Simulation summary

At the WC level, Ag2CO3 in #15 shows a computed E_gap of 1.40 eV. When Ag2CO3 (monoclinic, P21/m) is measured, the band gap is 2.5 eV.
According to HSE06@PBE, Na2H3CO4F in #11 (+2% biaxial strain in the (010) plane) has a computed E_gap of 7.04 eV.